{"compound": "TiCsSeS2 (110)", "space_group": "P-1, No. 2", "system": "slab thickness = 13.7 Å", "method": "hybrid DFT (HSE06)", "electron affinity χ [eV]": 3.31}
{"compound": "InGeTe2 (11-20)", "space_group": "R-3m, No. 166", "system": "slab thickness = 4.3 Å", "method": "DFT (r2SCAN)", "mean nearest-neighbour distance [Å]": 2.790, "separation of the film's two opposite outermost atomic planes [Å]": 2.523, "shortest interatomic distance d_min [Å]": 2.725}
{"compound": "ordered Mg0.5Zn0.5S (001)", "space_group": "Pnma, No. 62", "system": "slab thickness = 6.9 Å", "method": "PBEsol+D3(BJ)", "electron affinity χ [eV]": 3.62}
{"compound": "Sn4Te5", "space_group": "P-3m1", "method": "r²SCAN+rVV10", "a-axis length [Å]": 4.346, "lattice parameter c [Å]": 17.53}